Calculated properties

| formula | space group | case | method | remark | result |
|---|---|---|---|---|---|
| tetragonal SiS2 | I-42d | - | r²SCAN+rVV10, without spin-orbit coupling, at 300 K | - | electron density-of-states effective mass 0.49 m_e; density of states effective mass of holes mdh 3.09 m_e |
| Ag2 Al6 As1 P3 S4 | P2/m | - | r2SCAN meta-GGA | - | cell volume per atom 21 Å3/atom |
| (110) Ni1 Si2 surface | Fm-3m | sites: 2 | RPA, on RPBE's structures | - | CO adsorption energy E_ads calculated within the random-phase approximation (RPA) -0.91 eV |
| Sr3AcO3N | Immm | - | PBE0 | - | computed Eg^dir 2.19 eV; theoretical density 6.27 g/cm3; formation energy with respect to competing phases 35 meV per atom |
| (010) As3 La1 O9 surface | C2221 | - | r2SCAN meta-GGA | - | surface energy γ 0.5 J m-2 |
| Cs2 Hf6 P3 Te6 | P-31m | - | r²SCAN+rVV10 | - | cell volume per atom 28 Å3/atom |
| (10-12) Al1 Pt2 Y1 surface | P63/mmc | - | r2SCAN meta-GGA | - | surface energy γ 1.5 J m-2 |
| (011) F2 S1 Si1 surface | Amm2 | - | r²SCAN+rVV10 | - | surface energy γ 0.1 J m-2 |
| In8Ge6O21(BO3)(PO4) | P1 | (10-1) surface | r2SCAN meta-GGA | may be polar | surface energy γ 1.1 J m-2 |
| O8 Si2 V3 | P21/c | - | HSE06 hybrid DFT | - | cell volume per atom 11 Å3/atom |
| HfGeO4 | I41/a | - | r²SCAN0 | - | computed band gap 7.6 eV |
| (101) L10 MnAl surface | - | - | r2SCAN meta-GGA | - | work function 4.7 eV |
| Ag2 S3 Ti1 | P3 | - | HSE06 hybrid DFT | - | computed Eg^dir 1.70 eV; computed band gap including spin-orbit coupling 1.53 eV |
| Ca2 Cu1 Ni4 O15 Sr4 | C2 | - | r2SCAN meta-GGA | - | E_form -2.0 eV atom⁻¹ |
| ThOs2P2 | P4/nmm | (100) surface | r2SCAN meta-GGA | - | work function 4.1 eV |
| (010) K1 La1 O4 Si1 surface | Pnma | - | r2SCAN meta-GGA | - | surface energy γ 0.7 J m-2 |